At the PET-OMat-S (machine-learned potential) level, CoPdRuSi6 in I4mm, #107 ((110) plane strained biaxially by +3.6%) shows an energy relative to the unstrained cell of 18.23 meV/atom and a mean in-plane stress, positive in tension of 5.830 GPa.
According to SevenNet-0 (machine-learned potential), AlMo6Pt in Pm-3, #200 (uniaxial [001] strain of -2%) has an energy relative to the unstrained cell of 8.572 meV/atom and a uniaxial stress, positive in tension of -8.524 GPa.
At the PBEsol level, Sc2GaAlO6 in P-6m2 (-3.6% biaxial strain in the (0001) plane, other dimensions held) (remark: doubtful) shows an energy relative to the unstrained cell of 46.70 meV/atom.
According to PBE, ilmenite-type MgO3Ti ((0001) plane strained biaxially by -1%) has an energy relative to the unstrained cell of 2.810 meV/atom and a mean in-plane stress, positive in tension of -4.028 GPa.
At the PET-OMat-S (machine-learned potential) level, HfN4NbTa2 in P-6m2, #187 ((0001) plane strained biaxially by +2.4%) shows an energy relative to the unstrained cell of 23.07 meV/atom and a mean in-plane stress, positive in tension of 13.67 GPa.
According to GFN1-xTB (tight binding), AlAsGaP in Pm, #6 (uniaxial [010] strain of -4.5%) has an energy relative to the unstrained cell of 14.67 meV/atom and a uniaxial stress, positive in tension of -4.888 GPa.
At the Stillinger-Weber (force field) level, HgSe2Zn in P3m1, #156 (uniaxial [1-100] strain of +2.4%) shows an energy relative to the unstrained cell of 3.247 meV/atom and a uniaxial stress, positive in tension of 1.729 GPa.
According to PET-OMat-S (machine-learned potential), an atomically thin sheet of Hf2Se8TaZr (uniaxial ΔL/L_0 = -0.5% along the in-plane direction orthogonal to a shortest lattice vector) has an energy relative to the unstrained cell of 0.188 meV/atom and a uniaxial stress, positive in tension of -0.316 N/m.
According to PBE+D3(BJ), HfTiS4 in P-3m1 (+2% biaxial strain in the (0001) plane, other dimensions held) has an energy relative to the unstrained cell of 7.553 meV/atom and a mean in-plane stress, positive in tension of 3.234 GPa.
At the PBE level, Cu2O in Pn-3m, #224 ((001) plane strained biaxially by +4.5%) shows an energy relative to the unstrained cell of 8.121 meV/atom and a mean in-plane stress, positive in tension of 2.219 GPa.
At the PBEsol level, BaO6SrZr2 in P4/mmm, #123 (uniaxial [100] strain of +0.8%) shows an energy relative to the unstrained cell of 0.805 meV/atom and a uniaxial stress, positive in tension of 2.299 GPa.
At the PBE level, ScIn2AlO6 in Cm (-1% uniaxial strain along [100]) shows an energy relative to the unstrained cell of 0.450 meV/atom and a uniaxial stress, positive in tension of -0.914 GPa.
At the SevenNet-l3i5+D3(BJ) (machine-learned potential) level, MgZnO2 in P-6m2 (-2.25% biaxial strain in the (10-10) plane) shows an energy relative to the unstrained cell of 5.553 meV/atom and a mean in-plane stress, positive in tension of -3.531 GPa.
At the SevenNet-l3i5 (machine-learned potential) level, Cu7Ir in P4/mmm, #123 (uniaxial [110] strain of +0.75%) shows an energy relative to the unstrained cell of 0.254 meV/atom and a uniaxial stress, positive in tension of 0.864 GPa.
At the SevenNet-0 (machine-learned potential) level, AlCuNiRu in P4mm, #99 (+2% uniaxial deformation along [001], cell otherwise fixed) (remark: doubtful: it relaxed to a cell whose proportions differ from the given one's by over 8%) shows an energy relative to the unstrained cell of 3.365 meV/atom and a uniaxial stress, positive in tension of 4.181 GPa.
At the PBE level, O9Pb3SnTi2 in P4mm, #99 ((001) plane strained biaxially by -0.75%) (remark: doubtful: it includes the strain energy of another functional's geometry) shows an energy relative to the unstrained cell of -3.411 meV/atom.